DFT results

| formula | case | functional | remark | ²⁹Si principal hyperfine coupling constant (smallest in magnitude) [MHz] | ²⁹Si hyperfine parameter A2 (principal values ordered by magnitude) [MHz] | ²⁹Si principal hyperfine coupling constant of largest magnitude [MHz] |
|---|---|---|---|---|---|---|
| Si-I | C–Ga complex (C_i–Ga_Si), charge 0, spin 1/2, about C2v symmetry, nucleus: Si with 4 Si at 2.34 to 2.36 Å, 5.25 Å from the atom with the most spin, mean of 4 alike | HSE06 | the isotropic part lacks core polarization | -10.5 | -10.9 | -15.0 |